Simulation summary

| Crystal | System | Functional | Remark | Adsorption energy (negative if bound) [eV] | Adsorption energy relative to ½ O$_2$ [eV] |
|---|---|---|---|---|---|
| atomic O adsorbed on α-quartz SiO2(0001) with 9.7 geminal silanols per nm² | coverage of 0.70 × 10¹⁴ cm⁻² | HSE06-D3//r2SCAN+rVV10 | the same calculation in r2SCAN+rVV10 missed its lab check; at best metastable, as a reacted form is lower in r2SCAN+rVV10; a bond of the surface opens | -0.85 | 1.87 |